DFT (r2SCAN) predicts that substitutionally F-doped MgZnO$_2$ (Pmc21, 6.25% of O sites, 2.6×10²¹ cm⁻³) (ordered alloy, periodic array of neutral dopants, site beside 2 Mg and 2 Zn, at the undoped r2SCAN lattice, site symmetry m) (remark: not checked against measurements; another form is close in energy, and other methods may prefer it) has an ε$_a$, dopant-induced strain along a with the cell relaxed of 0.540 %, a linear strain along b after variable-cell relaxation of 0.704 %, a stress-free strain along c of 0.807 %, a (Δa/a)/N$_{dopant}$ of 2.58 Å³ and a calculated band gap change due to dopant-induced lattice strain alone of -0.069 eV.